DFT results

According to PBEsol+D3(BJ), Ca3Ga4Al2 in C2/m has an average DOS within approximately ±0.2 eV of the Fermi level of 0.392 states/eV per atom. According to MACE-MPA-0 (machine-learned potential), Cs4Pd2TeSe3 in #6 has a ΔE_f of -0.9 eV per atom.